| Crystal | Symmetry | System | Theory | Maximum distance from Sn to its first-shell neighbors [angstrom] | Average transverse strain [%] |
|---|---|---|---|---|---|
| Hf3SnO8 | Amm2 | -0.75% uniaxial strain along [001] | GGA-PBE | 2.083 | 0.083 |